Formula	Symmetry	System	Method	Remark	Result
InAs	F-43m	Sn on As's site at the antiphase boundary on (110), after a lateral shift from the ideal structure, charge state -1	HSE06 on r²SCAN geometries	not checked against measurements; the reference site may not be converged	E_seg at the site nearest the fault plane, negative for binding -0.544 eV
initially bare Mo(110), then modified (added Br: 4.8 per nm²)	-	recoil ejection of Br from the surface, kick along the outward normal to the Br atom, which has 3 Br-Mo bonds to the surface and is outermost, 0.84 nm² cell at 0 K, one trajectory after a recoil of 4.395 eV	r²SCAN molecular dynamics	the fragment may still share charge with the slab where its flight was stopped	increase in potential energy at t = 16.59 fs 0.61 eV; increase in potential energy at t = 35.61 fs 1.54 eV; increase in potential energy at t = 53.97 fs 2.21 eV; increase in potential energy at t = 79.98 fs 2.86 eV; increase in potential energy at t = 111.11 fs 3.28 eV; increase in potential energy at t = 140.53 fs 3.45 eV